DFT results

Hg4Mg3S5Se2 (space group #160) | r2SCAN0+SOC | calculated electronic band gap: 1.90 eV
PbHf2 (space group #63), same cell size and shape as Ti2Pb | GGA-PBEsol | density of electronic states g(E) within roughly 0.2 eV on either side of the Fermi level: 0.637 states/eV per atom
Cd2AgSc (space group #225), -0.8% (111) biaxial strain | SevenNet-l3i5 (machine-learned potential) | V/N: 20.2 Å^3/atom
SnHg2GeAs3P (space group #1) | r²SCAN | formation energy: -0.02 eV per atom